Ta8Zn, (110) film, about 14 Å thick, with Ti for the outermost Ta / DFT-PBEsol / DOS within ~0.2 eV of E_F: 1.310 states/eV per atom / spin polarization near the Fermi level: -3.86 % / maximum atom-resolved spin moment: 0.609 Bohr magnetons